Computed values

According to rev-vdW-DF2, the elementary step *SiH2F → *SiHF + *H on the Si/Ti-terminated (131) facet of TiSi2 (C54 structure, a < b < c) has a transition-state Si–H bond length for the bond being broken of 3.21 Å, a magnitude of the imaginary frequency at the transition state in the rigid-slab approximation of 370 cm⁻¹, a net Bader charge of the adsorbate at the transition state of -1.00 e and a ZPE correction to the forward barrier of -0.08 eV.
According to HISS, N on O's site next to a vacancy of O in InGaZnO4 in P2/m (with its cations ordered, on the O site with 2 Ga + 2 Zn neighbours at a mean 2.03 Å and the O site with 3 In + 1 Zn neighbours at a mean 2.12 Å, net spin 1 μB at charge +2 and 0 μB at charge +1, in a metastable form at charge +1) (remark: the pair isn't bound at some charges; such values missed their lab check) has an emission FWHM at 0 K for electron capture in charge state +2 of 0.43 eV and an emission FWHM at 0 K for hole capture in charge state +1 of 0.46 eV.
According to optB88-vdW//rev-vdW-DF2, the reaction dmap* → CH3N(CH3)CH2C(CH3)O* + H* on Ni/Si-terminated NiSi(010) (axes b < a < c) (dmap: 1-dimethylamino-2-propoxide) (remark: the same calculation in rev-vdW-DF2 missed its lab check; the barrier may be too low, as DFT didn't follow the whole path) has an energy barrier for the surface reaction from the adsorbed initial state of 1.14 eV.
According to CCSD(T)//ωB97X-D3(BJ), the gas-phase EI fragmentation CHFCl2 + e⁻ → [CFCl2]⁺ + H + 2e⁻ has a 0 K thermochemical threshold energy of 12.35 eV.
According to r2SCAN ΔSCF on r2SCAN+rVV10 geometries, an N atom (in C2H8NSi; bonded to 2 C and Si; accepting an H bond from O) of the adsorbed product of the step O-SiH(NMe2)2* → O-SiH2(NMe2)* + MeN=CH2 (earlier: SiH(NMe2)3 binds at O-H and loses NMe2 as HNMe2) on silanol-terminated SiO2 (α-cristobalite, (101) face) with 4.9 single ≡Si–OH sites per nm² (adsorption density 0.61 nm⁻²) (remark: not checked against measurements; the product may have lower forms) has a N 1s core-level shift relative to N bonded to 2 C and Si in gas-phase SiH(NMe2)3 of 1.06 eV, a N 1s XPS binding energy shift due to initial-state effects, relative to N attached to 2 C and Si in 3DMAS vapor of 1.62 eV and a final-state (screening) part of the N 1s shift (relative to N bonded to 2 C and Si in gaseous SiH(NMe2)3) of -0.56 eV.
At the HSE06 on r2SCAN+rVV10 geometries level, polar orthorhombic (Pca21) HfO2 (in-plane lattice fixed to the polar phase's (111) plane at -1% biaxial strain, most stable orientation of this phase) (remark: not checked against measurements) shows a computed band gap of 6.2 eV.
At the LC-ωPBE-D3(BJ)/SMD//B3LYP-D4 level, the aqueous cleavage of the Hf-O bond of Hf(OH)3-OAl(OH)2(H2O) (a cluster model of doped or mixed HfO2) by F⁻ (3 further explicit waters, etchant at 1 mol/L, a path on which the metal first binds the new group) (remark: this method missed its lab check; the change with temperature is unreliable; the metal has fewer neighbors than in many solids, so may react far more easily than its film; the metal may hold too few waters; ωB97M-V's barriers on metals are below measured ones; forms with a further bridge, which can be much lower, were left out) shows a log10(k_Eyring/s⁻¹) per bond at 80 °C with 1 mol/L etchant of 4.3.
According to HSE06 (partly with r2SCAN force constants) + T-matrix and Boltzmann transport, a Ni dopant on a C site in 3C-SiC in F-43m (q = +2, Ni displaced from the lattice site on relaxation, similar to a vacancy–interstitial complex, without phonon–carrier scattering) (remark: the same calculation in r2SCAN missed its lab check on dopants that give free carriers; the defect's scattering is probably a little low; may not be converged in the phonon mesh; rough, as it's largely extrapolated to long waves; from a small supercell, whose images affect the defect strongly) has a k_L (300 K, defect conc. 1e21 cm⁻³) of 64.4 W m⁻¹ K⁻¹.